Calculated properties

| crystal | space group | method | remark | net magnetization [μ_B/atom] |
|---|---|---|---|---|
| CsH2RbSSe | P2_1/m, No. 11 | r²SCAN+rVV10 | - | 0.0 |
| GeMgPbS4 | I-4, No. 82 | r2SCAN | - | 0.0 |
| Cl2CuHg2P | Fdd2, No. 43 | HSE06 | - | 0.0 |
| C2NbSTa2 | P6_3/mmc, No. 194 | r2SCAN | - | 0.0 |
| Ca3MgSe3Te | P4/mmm, No. 123 | r²SCAN+rVV10 | - | 0.0 |
| Ni10PbTe2Zn8 | I4/mmm, No. 139 | r2SCAN | - | 0.0 |
| O8Sn3Ta2 | C2/c, No. 15 | HSE06 | - | 0.0 |
| BeGa2N4Si | Pna2_1, No. 33 | r2SCAN | - | 0.0 |
| Bi3CsHf12In3 | R-3m, No. 166 | r²SCAN+rVV10 | - | 0.0 |
| Ba8InK7Nb8S32 | P1, No. 1 | HSEsol | - | 0.0 |
| Sr2ZnO3 | Immm | r²SCAN+U | - | 0.0 |
| HfTiTl2 | I4/mmm, No. 139 | r2SCAN | - | 0.0 |
| Ga3Ir2La3O12 | Ia-3d, No. 230 | r2SCAN | - | 0.0 |
| Nb2Te4V | C2/m, No. 12 | r2SCAN | - | 0.0 |
| K5NaIn2NHS5 | P1 | r2SCAN | - | 0.0 |
| NaO11Ti6 | C2/m, No. 12 | r2SCAN | the magnetic order is undecided | 0.1 |
| Al5As9Be2Si2 | C2, No. 5 | HSE06 | - | 0.0 |
| NNbSc | P4/nmm, No. 129 | r2SCAN | - | 0.0 |
| BaMg27B48 | P-62m | PBEsol | - | 0.0 |
| HgMgTe2 | R3m, No. 160 | r²SCANh | - | 0.0 |
| HfMg2NaZr2 | P-6m2, No. 187 | r²SCAN+rVV10 | - | 0.0 |
| La4Mg3O9 | Cmc2_1, No. 36 | HSE06 | - | 0.0 |
| O12STe2W | P-1, No. 2 | r²SCAN+D4 | - | 0.0 |
| N12P6SZn4 | I-43m, No. 217 | r2SCAN | - | 0.0 |
| BAs | R3m | r²SCAN+rVV10 | - | 0.0 |
| Li2Ba2CdTe3F2 | Imm2 | r2SCAN | - | 0.0 |
| As2Ir2SeTe | P2_1, No. 4 | r²SCAN+rVV10 | - | 0.0 |
| GeP2Si | R3m, No. 160 | r2SCAN | - | 0.0 |
| Au2NiPd2 | I4/mmm, No. 139 | r²SCAN+rVV10 | - | 0.0 |
| HfN5Ti4 | P6_3/mmc, No. 194 | r2SCAN | - | 0.0 |
| Ba3Sc2O5F2 | I4/mmm | HSE06 | - | 0.0 |
| AsLiNaO6Sb | R3, No. 146 | r²SCAN+rVV10 | - | 0.0 |